DFT results

At the DFT-PBEsol level, AuNb5Sb2 (space group P-4m2) shows a magnetic moment per atom of 0.00 μB per atom. At the HSE06+D3 level, I-Cu2Se4W shows a magnetic moment per atom of 0.00 μB per atom. At the DFT-r2SCAN level, AlLiMgO3 (space group Imm2) shows a magnetic moment per atom of 0.00 μB per atom. At the rev-vdW-DF2 level, BiI2La2 (space group R-3m) shows a magnetic moment per atom of 0.00 μB per atom. According to DFT-r2SCAN, beta-MgPd3 (space group Pm-3m) has a magnetic moment per atom of 0.00 μB per atom. At the DFT-r2SCAN level, antifluorite PRh2 shows a magnetic moment per atom of 0.00 μB per atom. At the DFT-r2SCAN level, Cu2SiTe3 (space group Cc) shows a magnetic moment per atom of 0.00 μB per atom. According to r2SCAN+rVV10, Ba3I3Sb (space group R3c) has a magnetic moment per atom of 0.00 μB per atom. At the HSE06+D3 level, BClF6Pb2 (space group Cm) shows a magnetic moment per atom of 0.00 μB per atom. According to DFT-PBE, BeIr (space group Pm-3m) has a magnetic moment per atom of 0.00 μB per atom. According to DFT-r2SCAN, HgLu2S4 (space group P-1) has a magnetic moment per atom of 0.00 μB per atom. According to r2SCAN+rVV10, BiMgAsTe4 (space group P21/m) has a magnetic moment per atom of 0.00 μB per atom. According to DFT-r2SCAN, Bi4O9Sm2 (space group Ibam) (remark: 4f moments left out) has a magnetic moment per atom of 0.00 μB per atom. At the r2SCAN+D4 level, BFO (space group Pmn21) shows a magnetic moment per atom of 0.00 μB per atom. At the DFT-r2SCAN level, AcAl11GeN2O17 (space group Cmc21) shows a magnetic moment per atom of 0.00 μB per atom. According to DFT-r2SCAN, pre-perovskite O3PbTi (space group I4/m) has a magnetic moment per atom of 0.00 μB per atom.